With HSE06@PBE, we obtain for ZrSnS$_4$ (zirconium tin sulfide) in P3m1, #156 (sheared by +1.5% between the [1$\bar{1}$00] and [0001] axes) a calculated E$_g$ (direct) of 2.504 eV.